1. TaRuAs in Pnma: r2SCAN states at Fermi level with spin-orbit coupling 0.23 per eV per atom
2. AuPd$_{6}$Mo in P4/mmm: r2SCAN states at Fermi level with spin-orbit coupling 0.49 per eV per atom